Calculated properties

Formula	Space group	System	Theory	Result
Al2RhLi	Fm-3m	wavelength: 633, thickness: 10	PBEsol	yellowness b* 3; chroma C* 21; share of sunlight that a flat surface absorbs 31 %; transmittance of daylight through a film 10 nm thick 58 %; width of the hyperbolic range of photon energy 0.00 eV; contrast of the reflectance between polarisations at 633 nm 0 points
Sc2ZrAlC2	P63/mmc	wavelength: 633, thickness: 10	PBEsol	yellowness b* 2; chroma C* 4; share of sunlight that a flat surface absorbs 45 %; transmittance of daylight through a film 10 nm thick 37 %; width of the hyperbolic range of photon energy 0.00 eV; contrast of the reflectance between polarisations at 633 nm 0 points
Mo3Ca2N7	P-42_1m	wavelength: 555, thickness: 200	r2SCAN	yellowness b* -6; chroma C* 6; share of sunlight that a flat surface absorbs 75 %; transmittance of daylight through a film 200 nm thick 12 %; width of the hyperbolic range of photon energy 0.28 eV; contrast of the reflectance between polarisations at 555 nm 1 points
Al2AgCa	R-3m	wavelength: 350, thickness: 10	PBEsol	yellowness b* 4; chroma C* 4; share of sunlight that a flat surface absorbs 34 %; transmittance of daylight through a film 10 nm thick 27 %; width of the hyperbolic range of photon energy 0.00 eV; contrast of the reflectance between polarisations at 350 nm 6 points
SnCdBaAs	P4/nmm	wavelength: 1550, thickness: 10	r2SCAN	yellowness b* -7; chroma C* 8; share of sunlight that a flat surface absorbs 55 %; transmittance of daylight through a film 10 nm thick 50 %; width of the hyperbolic range of photon energy 0.99 eV; contrast of the reflectance between polarisations at 1550 nm 48 points
CsNb9Se18	P-3m1	wavelength: 555, thickness: 200	r2SCAN	yellowness b* 17; chroma C* 18; share of sunlight that a flat surface absorbs 68 %; transmittance of daylight through a film 200 nm thick 0.0 %; width of the hyperbolic range of photon energy 0.00 eV; contrast of the reflectance between polarisations at 555 nm 15 points
Cu4Na3S4	P2/m	wavelength: 633, thickness: 10	PBEsol	yellowness b* -5; chroma C* 5; share of sunlight that a flat surface absorbs 72 %; share of daylight that a film 10 nm thick passes 74 %; width of the hyperbolic range of photon energy 1.19 eV
NaBiNb2S4	R-3m	wavelength: 633, thickness: 10	r2SCAN	yellowness b* -1; chroma C* 5; share of sunlight that a flat surface absorbs 57 %; transmittance of daylight through a film 10 nm thick 39 %; width of the hyperbolic range of photon energy 0.71 eV; contrast of the reflectance between polarisations at 633 nm 21 points
PtIrP	F-43m	wavelength: 800, thickness: 10	PBEsol	yellowness b* 5; chroma C* 7; share of sunlight that a flat surface absorbs 43 %; transmittance of daylight through a film 10 nm thick 19 %; width of the hyperbolic range of photon energy 0.00 eV; contrast of the reflectance between polarisations at 800 nm 0 points
NaBa2Tl9	P4/mmm	wavelength: 633, thickness: 10	PBEsol	yellowness b* 5; chroma C* 5; share of sunlight that a flat surface absorbs 21 %; transmittance of daylight through a film 10 nm thick 31 %; width of the hyperbolic range of photon energy 0.00 eV; contrast of the reflectance between polarisations at 633 nm 4 points
ordered PdGa0.5Al0.5	Fm-3m	wavelength: 633, thickness: 10	PBEsol	yellowness b* 1; chroma C* 16; share of sunlight that a flat surface absorbs 30 %; transmittance of daylight through a film 10 nm thick 55 %; width of the hyperbolic range of photon energy 0.00 eV; contrast of the reflectance between polarisations at 633 nm 0 points
ZnAuY	Pnma	wavelength: 633, thickness: 10	PBEsol	yellowness b* 8; chroma C* 10; share of sunlight that a flat surface absorbs 35 %; transmittance of daylight through a film 10 nm thick 38 %; width of the hyperbolic range of photon energy 0.00 eV; contrast of the reflectance between polarisations at 633 nm 8 points
Pd2SrSi2	I4/mmm	wavelength: 800, thickness: 10	PBEsol	yellowness b* 25; chroma C* 25; share of sunlight that a flat surface absorbs 37 %; transmittance of daylight through a film 10 nm thick 51 %; width of the hyperbolic range of photon energy 0.00 eV; contrast of the reflectance between polarisations at 800 nm 14 points
bismuth antimonide (BiSb)	Fm-3m	wavelength: 532, thickness: 10	PBEsol	yellowness b* 0.00; chroma C* 0.00; share of sunlight that a flat surface absorbs 2 %; share of daylight that a film 10 nm thick passes 26 %; width of the hyperbolic range of photon energy 0.00 eV
Au2Ag	I4/mmm	wavelength: 633, thickness: 10	r2SCAN	yellowness b* 37; chroma C* 37; share of sunlight that a flat surface absorbs 18 %; transmittance of daylight through a film 10 nm thick 64 %; width of the hyperbolic range of photon energy 0.00 eV; contrast of the reflectance between polarisations at 633 nm 6 points
CdMgCa	Imma	wavelength: 300, thickness: 10	PBEsol	yellowness b* 20; chroma C* 20; share of sunlight that a flat surface absorbs 23 %; transmittance of daylight through a film 10 nm thick 50 %; width of the hyperbolic range of photon energy 0.00 eV; contrast of the reflectance between polarisations at 300 nm 4 points
PdBaP	P-6m2	wavelength: 633, thickness: 10	r2SCAN	yellowness b* 12; chroma C* 13; share of sunlight that a flat surface absorbs 49 %; transmittance of daylight through a film 10 nm thick 44 %; width of the hyperbolic range of photon energy 0.50 eV; contrast of the reflectance between polarisations at 633 nm 12 points
PbNi2Lu2	Cmmm	wavelength: 633, thickness: 10	r²SCAN+rVV10	yellowness b* 0.00; chroma C* 6; share of sunlight that a flat surface absorbs 40 %; transmittance of daylight through a film 10 nm thick 33 %; width of the hyperbolic range of photon energy 0.00 eV; contrast of the reflectance between polarisations at 633 nm 19 points
CdPdMg	P4/nmm	wavelength: 800, thickness: 10	PBEsol	yellowness b* 7; chroma C* 7; share of sunlight that a flat surface absorbs 22 %; transmittance of daylight through a film 10 nm thick 40 %; width of the hyperbolic range of photon energy 0.00 eV; contrast of the reflectance between polarisations at 800 nm 15 points
SrTl5	Cmmm	wavelength: 532, thickness: 10	PBEsol	yellowness b* -2; chroma C* 3; share of sunlight that a flat surface absorbs 22 %; transmittance of daylight through a film 10 nm thick 16 %; width of the hyperbolic range of photon energy 0.00 eV; contrast of the reflectance between polarisations at 532 nm 3 points
Mo3CsS3	P6_3/m	wavelength: 633, thickness: 10	PBE	yellowness b* -5; chroma C* 7; share of sunlight that a flat surface absorbs 64 %; transmittance of daylight through a film 10 nm thick 33 %; width of the hyperbolic range of photon energy 0.40 eV; contrast of the reflectance between polarisations at 633 nm 16 points
LiAuSb	F-43m	wavelength: 633, thickness: 10	PBEsol	yellowness b* 30; chroma C* 40; share of sunlight that a flat surface absorbs 37 %; share of daylight that a film 10 nm thick passes 73 %; width of the hyperbolic range of photon energy 0.00 eV
Hg4Pd2MgNa3	P4/mbm	wavelength: 633, thickness: 10	PBEsol	yellowness b* 5; chroma C* 5; share of sunlight that a flat surface absorbs 30 %; transmittance of daylight through a film 10 nm thick 32 %; width of the hyperbolic range of photon energy 0.00 eV; contrast of the reflectance between polarisations at 633 nm 6 points
PtZrP	Pnma	wavelength: 633, thickness: 10	PBEsol	yellowness b* 1; chroma C* 2; share of sunlight that a flat surface absorbs 48 %; transmittance of daylight through a film 10 nm thick 20 %; width of the hyperbolic range of photon energy 0.00 eV; contrast of the reflectance between polarisations at 633 nm 3 points
Tc3UC	Pm-3m	wavelength: 633, thickness: 10	PBEsol	yellowness b* 2; chroma C* 3; share of sunlight that a flat surface absorbs 36 %; transmittance of daylight through a film 10 nm thick 12 %; width of the hyperbolic range of photon energy 0.00 eV; contrast of the reflectance between polarisations at 633 nm 0 points
PbTl2Sc6Y3C3	P4/mmm	wavelength: 633, thickness: 10	r2SCAN	yellowness b* 0.00; chroma C* 1; share of sunlight that a flat surface absorbs 52 %; transmittance of daylight through a film 10 nm thick 23 %; width of the hyperbolic range of photon energy 0.00 eV; contrast of the reflectance between polarisations at 633 nm 9 points
Al2Zn2Ca	I4/mmm	wavelength: 633, thickness: 10	PBEsol	yellowness b* 4; chroma C* 6; share of sunlight that a flat surface absorbs 36 %; transmittance of daylight through a film 10 nm thick 16 %; width of the hyperbolic range of photon energy 0.00 eV; contrast of the reflectance between polarisations at 633 nm 6 points
Al2NiCa	Cmcm	wavelength: 633, thickness: 10	PBEsol	yellowness b* -4; chroma C* 4; share of sunlight that a flat surface absorbs 39 %; transmittance of daylight through a film 10 nm thick 28 %; width of the hyperbolic range of photon energy 0.00 eV; contrast of the reflectance between polarisations at 633 nm 9 points
Zn4PdCa	P-6m2	wavelength: 532, thickness: 10	PBEsol	yellowness b* 24; chroma C* 24; share of sunlight that a flat surface absorbs 28 %; transmittance of daylight through a film 10 nm thick 46 %; width of the hyperbolic range of photon energy 0.00 eV; contrast of the reflectance between polarisations at 532 nm 15 points
CaMoPt	F-43m	wavelength: 633, thickness: 10	PBE	yellowness b* 3; chroma C* 5; share of sunlight that a flat surface absorbs 41 %; share of daylight that a film 10 nm thick passes 37 %; width of the hyperbolic range of photon energy 0.00 eV
NbHfS4	P2/m	wavelength: 633, thickness: 10	r2SCAN	yellowness b* 7; chroma C* 8; share of sunlight that a flat surface absorbs 66 %; transmittance of daylight through a film 10 nm thick 47 %; width of the hyperbolic range of photon energy 0.77 eV; contrast of the reflectance between polarisations at 633 nm 16 points
ThCa2S3	P-3m1	wavelength: 633, thickness: 200	PBEsol	yellowness b* -8; chroma C* 10; share of sunlight that a flat surface absorbs 60 %; transmittance of daylight through a film 200 nm thick 5 %; width of the hyperbolic range of photon energy 0.71 eV; contrast of the reflectance between polarisations at 633 nm 36 points